When RuFeRa₂O₆ in #166 is calculated with r²SCAN+U, the average volume per atom is 14 Å³/atom.
When SnBa₂ in #136 is calculated with r²SCAN+rVV10, the average volume per atom is 57 Å³/atom.
We ran r2SCAN meta-GGA on AuGd₃O₄F₂ in #2 and found that its average volume per atom is 15 Å³/atom.
We ran r2SCAN meta-GGA on AgRbPO₄ in #13 and found that its average volume per atom is 17 Å³/atom.
We ran r2SCAN meta-GGA on PdCuBa₂O₄ in #51 and found that its average volume per atom is 17 Å³/atom.
When Tl₃CsBr₄ in #166 is calculated with r²SCAN+rVV10, the average volume per atom is 33 Å³/atom.
We ran r2SCAN meta-GGA on Ag2TeO6 in C2/m and found that its average volume per atom is 12 Å³/atom.
We ran HSE06 hybrid DFT on lanthanum lutetium oxide in #161 and found that its average volume per atom is 15 Å³/atom.
When SrLi₂P₄O₁₂ in #5 is calculated with DFT (PBEsol), the average volume per atom is 13 Å³/atom.
When kieserite-type MgSeO₄·H₂O in #15 is calculated with r2SCAN meta-GGA, the average volume per atom is 11 Å³/atom.
When Hg₂NaO₂Br in #15 is calculated with r²SCAN+rVV10, the average volume per atom is 20 Å³/atom.
We ran r2SCAN meta-GGA on HfAgBS₄ in #63 and found that its average volume per atom is 19 Å³/atom.